Computed values

Compound	Symmetry	Theory	Remark	Net moment [μB/atom]
intermetallic Tb2Pd2Pb	#127	r²SCAN	4f moments left out	0.0
intermetallic BaZn	#221	PBE	-	0.0
intermetallic Ni3OsIr2Pt2	#25	r²SCAN	-	0.3
rock-salt CaS	Fm-3m	HSE06	-	0.0